## NbAuBi (I4/mmm, no. 139)
r²SCAN results
shear modulus G: 27.3 GPa
Young modulus: 74.1 GPa
negative ratio of transverse to axial strain: 0.36
volumetric mass density: 12.6 g/cm3
bulk modulus (K): 84.5 GPa
AU: 3.3

## V12AlSn3 (Pmmm)
r²SCAN results
shear modulus G: 69.8 GPa
Young modulus: 174 GPa
negative ratio of transverse to axial strain: 0.25
volumetric mass density: 6.69 g/cm3
bulk modulus (K): 116 GPa
AU: 0.16

## YAsS4 (P-1)
r²SCAN+rVV10 results
shear modulus G: 12.8 GPa
Young modulus: 32.2 GPa
negative ratio of transverse to axial strain: 0.25
volumetric mass density: 3.30 g/cm3
bulk modulus (K): 18.8 GPa
AU: 3.0

## NbWMo2 (P4/mmm, no. 123)
r²SCAN results
shear modulus G: 117 GPa
Young modulus: 305 GPa
negative ratio of transverse to axial strain: 0.31
volumetric mass density: 12 g/cm3
bulk modulus (K): 261 GPa
AU: 0.31